First-principles data

Q: What does r2SCAN+U+rVV10 give for SnTiNaCl6 (space group C2/c)?
A: The dNN(Ti–Cl) is 2.43 angstrom, the dNN(Na–Cl) is 2.71 angstrom and the dNN(Sn–Cl) is 2.83 angstrom.

Task: estimate the HSE result for Cu2RbFrTe2 (space group Cm).
Answer: theoretical band gap Eg 1.25 eV

Q: What does r²SCAN give for ScTlRb2F6 (space group R-3)?
A: The electron effective mass in the ab plane is 1.5 m_0 and the electron effective mass along c is 3.6 m_0.

Task: estimate the r²SCAN result for PdRh3Mg4 (space group I4/mmm).
Answer: average Bader volume per Mg atom 5.2 Å^3, average Bader volume per Rh atom 24.8 Å^3 and average Bader volume per Pd atom 24.1 Å^3